When substitutional N on the O site in amorphous In-Ga-O (In:Ga = 1:5) (O site, originally CN = 3 with r(O–Ga) = 1.86, 1.89 Å and r(O–In) = 2.08 Å) is calculated with r2SCAN (remark: a learned potential made the glass; not checked against measurements, and a related check on crystals missed; a single hole may be bound too weakly; one site in one model), the transition level below conduction band (0/-1) is 0.71 eV and the transition level above valence band (0/-1) is 1.42 eV.
When a surface Hf atom (bonded to 5 O and 2 F, and to O of the adsorbate; 1.4 Å below the adsorbate-free surface's top heavy atom) beside adsorbed atomic O on fluorinated monoclinic HfO2(001), with 7.6 bridging F per nm² (coverage 0.95 per nm²) is calculated with HSE06 ΔSCF on r2SCAN+rVV10 geometries (remark: its lab check passed, but had no case like this; one of several forms of this termination; the surface is metastable, as it has a lower form; its calibration, in a metal, may not carry over; less sure for a transition metal in a compound), the core-level Hf 4f7/2 binding energy (from the vacuum level of the adsorbate-free surface, calibrated to one measured line) is 23.06 eV.
We ran HSE06 on Fe_i in zinc-blende GaAs in F-43m, No. 216 (total spin moment of 4 μB in the +2 charge state and 3 μB in the +1 charge state, with a metastable structure in the +1 charge state) (remark: such values missed their lab check) and found that its emission width at 0 K (electron capture at charge +2) is 0.12 eV and its emission width at 0 K (hole capture at charge +1) is 0.12 eV.
We ran r2SCAN on monolayer α-In2Se3 (at +1% biaxial strain, in a form with sixfold metals and the middle anion off-centre, on the polar form's lattice) (remark: not checked against measurements) and found that its energy relative to the polar form is 79.74 meV per 5-atom cell.
When the product complex of the gas-phase protolysis Ir(CH2CHCHCH2)Cp + CH3OH → Ir(CH2CHCHCH2)(CH3O) + CpH (singlet) is calculated with PW6B95-D3(BJ)//ωB97X-D3(BJ) (remark: not checked against measurements), the enthalpy at 298 K relative to the separated reactants is 90.6 kJ/mol.
When interstitial N beneath the Si-terminated (011) surface of MnP-type RhSi (axes b < a < c, N adlayer of 5.1 atoms/nm² (4 per cell), minimum-energy site at depth 2.15–4.3 Å for the most weakly bound atom, with the rest left on the surface) is calculated with RPBE on rescaled rev-vdW-DF2 geometries (remark: the same calculation in rev-vdW-DF2 missed its lab check on pure metals; reference state: metastable, as a structure with another adatom moved lies lower), the energy relative to N on the surface is 0.93 eV.
When the metathesis reaction Ta(CH3)Cl4 + Al(CH3)3 → Ta(CH3)2Cl3 + Al(CH3)2Cl in the gas phase is calculated with PW6B95-D3(BJ)//ωB97X-D3(BJ) (remark: not checked against measurements), the reaction enthalpy at 298 K is -31.5 kJ/mol.
When an In atom (neighbours O at 2.03, 2.12, 2.27, 2.34 and 2.53 Å; H at 1.80 Å; nearest metal Ga at 3.08 Å; 1.8 Å from the defect) at an O vacancy with one H 3.5 Å away (charge -1; as H on metal; the missing O was bonded to 2 In and 1 Zn; the metals nearest to the vacant site are In at 1.6 Å, Zn at 1.7 Å, Zn at 1.8 Å, In at 3.6 Å and Zn at 4.0 Å) in amorphous phase of In-Ga-Zn-O with 2:1:2 cation stoichiometry is calculated with r2SCAN ΔSCF (remark: not checked against measurements; a learned potential made the glass; metals trap two of the electrons, and in HSE06 such forms are almost never as stable as charge +1; without the cell's charged background, about 0.2 eV higher per unit of positive charge), the core-level In 3d binding-energy shift (relative to its element's mean in the defect-free film) is 0.14 eV.
We ran r2SCAN on an O atom (bonded to 1 Ga and 2 Zn at 1.80 to 1.94 Å) in amorphous ternary oxide containing gallium and zinc in a mole ratio of 1 to 2 (no defects, quench #7) (remark: such values missed their lab check; a learned potential made the glass) and found that its quadrupole coupling C_Q of ¹⁷O is -3.61 MHz and its field-gradient asymmetry η is 0.89.
We ran HSE06 on r2SCAN geometries on an O atom (bonded to 1 In and 3 Zn; 3.44 Å from the defect) at interstitial H (charge -1; as a hydroxyl; nearest metals Zn at 2.3 Å, Zn at 2.5 Å, Zn at 2.7 Å, In at 2.7 Å and In at 2.7 Å) in amorphous ternary oxide containing indium and zinc in a mole ratio of 1 to 3 (remark: such values missed their lab check; a learned potential made the glass; it may ionize in a larger cell; metals trap two of the electrons, and in HSE06 such forms are almost never as stable as charge +1) and found that its quadrupole coupling C_Q of ¹⁷O is -1.49 MHz.
When the (Mg_Al–H_i) defect complex in w-AlN (spin magnetic moments of 1 and 0 μB in charge states -1 and -2, respectively) is calculated with r2SCAN (remark: one charge is never the lowest (negative U); the pair isn't bound at some charges; such energies were too low in their lab check), the vertical emission energy if radiative (electron capture at charge -1) is 1.08 eV, the vertical photoionization energy (electron release from charge -2) is 3.63 eV, the vertical emission energy if radiative (hole capture at charge -2) is 1.27 eV and the vertical photoionization energy (hole release from charge -1) is 3.82 eV.
When Nb on Al's site in YAG (Y3Al5O12) in Ia-3d (on the 16a site with 6 O neighbours at a mean 1.92 Å, with the pure elements as reservoirs) is calculated with HSE06 (remark: a hybrid suits this metal reservoir poorly; not checked against measurements), the formation energy with Fermi level at valence band top (charge -2) is 15.33 eV.